Computed values

trigonal Rb₂LiIrI₆ [P3̄m1, no. 164], external pressure of 2 GPa; DFT-r2SCAN; volume: 34.3 Å³ per atom